Simulation summary

When CoPtAgCu (Pmm2) is calculated with HSE06 hybrid DFT, the heat of formation is -0.09 eV atom⁻¹.

When Hf4S5Te3 (#156) is calculated with MN12-SX, the computed band gap Eg is 0.00 eV.

We ran DFT (PBEsol) on In3GaAs4 (#38) and found that its lattice parameter along the a axis is 4.235 Å, its cell parameter along the b axis is 10.46 Å, its c-axis lattice parameter is 10.22 Å, its calculated density is 5.240 g/cm³, its mean nearest-neighbor separation is 2.551 Å and its shortest As nearest-neighbour distance is 2.502 Å.

We ran GFN1-xTB (tight binding) on ZrNb3Se8 (#166) (biaxial ε∥ = +1.2%, (0001) plane) (remark: doubtful: it relaxed to a cell whose proportions differ from the given one's by over 8%) and found that its computed band gap Eg is 0.00 eV.